DFT results

PBEsol run on Y2GaAlO6 (P-6m2) finished: ΘD (elastic) = 573.9 K